Simulation summary

amorphous HfO2 on amorphous InGaZn4O7, Hf atom (bonded to 7 O at 2.00 to 2.31 Å; 2.4 Å from the defect's centre; 1.4 Å into the amorphous HfO2 from the interface) at an O vacancy with added 2 H (charge +4; 0.5 Å into the amorphous InGaZn4O7 from the interface) in a stack by HSE06 ΔSCF (remark: atoms' shifts narrowly missed their lab check; one small model of the interface; includes a wider rearrangement of the stack; an unsure alignment; atoms move off their sites; the passivant doesn't stay bonded at the defect; the defect has rebonded away from its first site; the frozen core made Hf's shifts 21% too large in test molecules) → Hf 4f binding energy shift with respect to the same atom without the defect 0.66 eV
amorphous HfO2 layer between (001)-oriented TaN electrodes with an additional 4.8 oxygen atoms per square nanometre, Hf atom (bonded to 6 O at 2.06 to 2.36 Å and 1 N at 2.51 Å; 2.6 Å from the defect's centre; 2.9 Å into the amorphous HfO2 from the electrode's outer plane) at H on O's site (1.9 Å into the amorphous HfO2 from the electrode's outer plane) in a stack by r²SCAN ΔSCF (remark: atoms' shifts narrowly missed their lab check; one small model of the interface; the stack has a lower, rebuilt form; includes a wider rearrangement of the stack; atoms move off their sites; without the defect, a final state screened by an electron from the metal, up to 1 eV under the poorly screened one; the frozen core made Hf's shifts 21% too large in test molecules) → Hf 4f binding energy shift with respect to the same atom without the defect 0.16 eV